HSE03 gives a neutral Fe-on-Rh antisite in RhFeNi2O6 (R3) (40-atom cell) a calculated widest gap near the Fermi level of 0.925 eV, a calculated gap between filled and empty levels of 0.209 eV, a net spin moment of the cell of 33 μB and a largest spin moment on one atom of 4.126 μB.
r2SCAN predicts that an orthorhombic NbScB₃(001) slab (Cmcm) (10.9 Å thin film) has a mean distance to the nearest neighbour of 2.039 Å, a distance between the film's outermost nuclei of 9.727 Å and a shortest distance between two atoms of 1.723 Å.
HISS+SOC gives a (110) film of TiRuRhZn (about 9 Å thick, with Ir for the outermost Rh) a calculated band gap of 0.0 eV.
r2SCAN predicts that orthorhombic ZnSiAsP (I2₁2₁2₁) has a shear modulus (Hill average) of 54.37 GPa, a Young's modulus (Hill average) of 134.7 GPa, an energy of mixing from ZnSiP2 and ZnSiAs2 in the I-42d structure of 8.074 meV/atom, a Poisson's ratio (Hill average) of 0.238, a longitudinal speed of sound in a polycrystal of 6.203 km/s and a transverse speed of sound in a polycrystal of 3.636 km/s.
HSE06+D3(BJ) gives rhombohedral AlSe (R3̄m) a calculated band gap of 1.6 eV.
PBEsol+D4 gives a neutral vacancy on the neptunium sublattice (V_{Np}) in cubic NpN (Fm3̄m) (32-atom simulation cell) a density of states within about 0.4 eV of the Fermi level of 1.960 states/eV per atom, a spin polarisation near the Fermi level of 68.56 % and a largest spin moment on one atom of 2.346 μB.
HSE06 gives a hexagonal IrBa(112̄0) slab (P6₃/mmc) (10.9 Å thin film) (remark: doubtful: it includes the strain energy of another functional's geometry) a surface energy of 0.6 J/m2.
HLE16 predicts that Bi substituting for Si (site 1 of 2) in kyanite (Al2SiO5) (P-1) (1 in 4) has a calculated widest gap near the Fermi level of 4.161 eV and a calculated gap between filled and empty levels of 0.600 eV. In experiments on undoped Al2SiO5 (kyanite, P-1), the band gap is 9.4 eV (300 K, normal-incidence specular reflectance).